DFT results

monoclinic MgSb2S4 in C2/m, monoclinic, (001) surface plane by r2SCAN+rVV10 → surface energy 0.2 J/m2
hexagonal scandium tungsten rhenium carbide ScW2Re2C4 in P6_3mc, hexagonal, (20-21) surface plane by r2SCAN meta-GGA (remark: perhaps lowered by a distortion) → surface energy 2.8 J/m2
cubic lead bromide PbBr2 in Fm-3m, cubic, (110) surface plane by r2SCAN meta-GGA → surface energy 0.2 J/m2
monoclinic bismuth magnesium telluride Bi2Mg10Te7 in P2_1, monoclinic, (20-1) surface plane by r2SCAN+rVV10 → surface energy 0.5 J/m2
orthorhombic manganese cobalt germanide Mn9CoGe4 in I222, orthorhombic, (110) surface plane by r2SCAN meta-GGA → surface energy 1.3 J/m2
ZrWO2N2 in P21, (10-1) surface by r2SCAN meta-GGA (remark: perhaps lowered by a distortion) → surface energy 1.4 J/m2
trigonal intermetallic VCrAl in P-3m1, trigonal, (0001) surface plane by r2SCAN meta-GGA → surface energy 2.2 J/m2
cubic iron zinc nitride Fe3ZnN in Pm-3m, cubic, (111) surface plane by r2SCAN meta-GGA → surface energy 1.8 J/m2
orthorhombic Cr2Se2IBr in Imm2, orthorhombic, (101) surface plane by r2SCAN+rVV10 → surface energy 0.5 J/m2
monoclinic gallium oxide Ga2O3 in Cc, monoclinic, (110) surface plane by r2SCAN meta-GGA (remark: may be polar) → surface energy 1.0 J/m2
tetragonal intermetallic ScHg2Sn in P4/mmm, tetragonal, (110) surface plane by r2SCAN+rVV10 → surface energy 0.9 J/m2
orthorhombic tantalum manganese boride TaMn2B4 in Immm, orthorhombic, (110) surface plane by r2SCAN meta-GGA → surface energy 2.5 J/m2
Sr3Sc2O6 in R-3c, (11-20) surface by r2SCAN meta-GGA → surface energy 1.0 J/m2
rhombohedral lithium lanthanum selenide LiLaSe2 in R-3m, rhombohedral, (0001) surface plane by r2SCAN meta-GGA → surface energy 0.3 J/m2
Cs2SbCl6 in I41/amd, (102) surface by r2SCAN meta-GGA → surface energy 0.1 J/m2
Fe3Co4 in C2/m, (11-2) surface by r2SCAN meta-GGA → surface energy 2.6 J/m2